Calculated properties

[DFT (r2SCAN)] Rb2K2SeS (Pmn21), -0.5% biaxial strain in the (010) plane: lowest zone-centre optic mode frequency (negative when imaginary) = 48.46 cm-1, mean clamped-ion dielectric constant = 3.330, long-wavelength index of refraction (isotropic average) = 1.825
[DFT (PBEsol)] anti-Ruddlesden-Popper Ca₄Sb₂O (I4/mmm): lowest zone-centre optic mode frequency (negative when imaginary) = 75.78 cm-1
[SOGGA] AlB2-type HfB2 (P6/mmm): lowest zone-centre optic mode frequency (negative when imaginary) = 459.3 cm-1
[DFT (r2SCAN)] NbPt₃ (Pm3̄m), at the lattice parameters of NbCo₃: lowest zone-centre optic mode frequency (negative when imaginary) = 204.9 cm-1
[WC] AgLaO₂ (R3̄m): lowest zone-centre optic mode frequency (negative when imaginary) = 86.15 cm-1
[PET-OMAD-S+D3(BJ) (machine-learned potential)] HfZr₂S₂Se₄ (P3m1), biaxially strained by -1.5% in the (0001) plane: lowest zone-centre optic mode frequency (negative when imaginary) = 31.54 cm-1
[hybrid DFT (HSE06)] YCuP (P6̄m2): lowest zone-centre optic mode frequency (negative when imaginary) = 144.1 cm-1
[DFT (PBEsol)] ordered In₀.₂₅Al₀.₇₅P₀.₅Sb₀.₅ (Cmm2): lowest zone-centre optic mode frequency (negative when imaginary) = 58.41 cm-1, average lattice thermal conductivity at 300 K = 16.31 W/m·K, direction-averaged lattice contribution to the thermal conductivity at 300 K with every element isotopically pure = 16.47 W/m·K